First-principles data

DFT (r2SCAN) gives the (100) surface of PuOF (P4/nmm) (5.9 Å film) an ionization potential of 1.9 eV.

hybrid DFT (HSE06) gives the vacancy-ordered double perovskite rubidium hafnium chloride (111) surface (Fm-3m, no. 225) (11.7 Å slab) a calculated band gap of 5.6 eV.

BEEF-vdW gives a nickel dopant on a zinc site (site 1 of 3) in ordered Mg1.5Zn1.5La (R3m, no. 160) (1 of 12 replaced) a density of states within about 0.4 eV of the Fermi level of 0.505 states/eV per atom.

hybrid DFT (HSE06) predicts that a neutral Sn-on-Se antisite (next to 2 Hf and 1 Sn) in a sheet of HfSn2S3Se3 (27-atom cell) (remark: doubtful) has an ionization potential of 5.5 eV.

DFT (PBEsol) predicts that the BaMnPtO6 (11-20) surface (P312, no. 149) (5.1 Å slab) has a largest spin moment on one atom of 1.208 μB.

SG4 predicts that zinc oxide (P3m1, no. 156) has a calculated widest gap near the Fermi level of 0.609 eV and a calculated gap between filled and empty levels of 0.609 eV. Experimentally, ZnO (phase not stated) has a band gap of 3.4 eV (Zn-excess phosphor).

rVV10 predicts that a neutral vacancy on the scandium sublattice (site 1 of 2) in Sc2BiSbTe6 (Cm, no. 8) (relative to the pure elements, supercell of 30 atoms) (remark: doubtful) has a defect formation energy of 4.6 eV.

DFT (PBEsol) gives K2ICl (P4/mmm) a density of 2.651 g/cm³, a mean distance to the nearest neighbour of 3.352 Å, a mean distance from Cl to its 6 nearest neighbours of 3.352 Å and a mean distance from I to its 6 nearest neighbours of 3.352 Å.

DFT (PBEsol) predicts that rutile vanadium dioxide (P4_2/mnm, no. 136) has a density of states within about 0.4 eV of the Fermi level of 0.548 states/eV per atom, a spin polarisation near the Fermi level of 69.05 % and a largest spin moment on one atom of 1.015 μB.

hybrid DFT (HSE06) gives a neutral native niobium interstitial in NbTi2Si2C5 (P3m1, no. 156) (periodic cell with 30 atoms) (remark: doubtful: the cells may differ in a second way, such as a distortion that only some of them made, so their differences needn't come from the stated change) a density of states within about 0.4 eV of the Fermi level of 0.081 states/eV per atom.

DFT (PBEsol) gives the BiInSe3 (010) surface (Pnma, no. 62) (4.1 Å slab) an electron affinity of 4.5 eV.

r2SCAN+rVV10 gives a lanthanum dopant on a strontium site in α-Sr2VO4 (1 of 10 replaced) a density of states within about 0.4 eV of the Fermi level of 0.236 states/eV per atom, a spin polarisation near the Fermi level of 96.46 %, a net spin moment of the cell of 6 μB and a largest spin moment on one atom of 1.141 μB.

MS2 gives a neutral vacancy on the rhodium sublattice in RhAl3 (P4_2/mnm, no. 136) (32-site supercell, μ_Rh at the Rh-rich limit) (remark: doubtful: it includes the strain energy of another functional's geometry) a defect formation energy of 2.7 eV.

DFT (r2SCAN) predicts that the yttrium disulfide (010) surface (C2/m, no. 12) (8.5 Å slab) has a calculated band gap of 2.2 eV.

DFT (PBEsol) gives a neutral lanthanum-on-zinc antisite (site 3 of 3) in La2CuZn4Al3 (P-4m2, no. 115) (periodic cell with 30 atoms) a density of states within about 0.4 eV of the Fermi level of 0.458 states/eV per atom.

r2SCAN+rVV10 predicts that the Cu2HfSe2Te (110) surface (C2/m, no. 12) (11.5 Å slab) (remark: doubtful: it includes the strain energy of another functional's geometry) has a surface energy of 0.7 J/m².

optPBE-vdW predicts that Ti3MoAlCo (Amm2, no. 38) has a density of states within about 0.4 eV of the Fermi level of 0.821 states/eV per atom, a spin polarisation near the Fermi level of 6.05 % and a largest spin moment on one atom of 0.849 μB.

MS-PBEl gives the NbSn (001) surface (Cmcm, no. 63) (11.1 Å slab) a density of states within about 0.2 eV of the Fermi level of 0.535 states/eV per atom.

mBEEF gives a tellurium dopant on a selenium site in Ag2CdSiS2Se2 (C2, no. 5) (1 of 8 replaced) a calculated widest gap near the Fermi level of 1.112 eV and a calculated gap between filled and empty levels of 1.112 eV.

r2SCAN+SOC predicts that a niobium dopant on a titanium site in TiRuPtAl (P4mm, no. 99) (1 of 8 replaced) has a substitution energy of 1.5 eV.

DFT (r2SCAN) gives the (11-20) surface of TlCoBiCl6 (P312) (6.7 Å film) a largest spin moment on one atom of 2.541 μB.

DFT (r2SCAN) gives a neutral native silver interstitial in Cs2ScAgF6 (Fm-3m, no. 225) (relative to the pure elements, supercell of 40 atoms) a defect formation energy of 4.4 eV.

r2SCAN+SOC predicts that a tungsten dopant on a tantalum site in TaMo3 (P4/nmm, no. 129) (1 of 8 replaced) has a substitution energy of 0.6 eV.

rVV10 predicts that NbSn2S4Se2 (C2/m, no. 12) has a density of states within about 0.4 eV of the Fermi level of 0.360 states/eV per atom.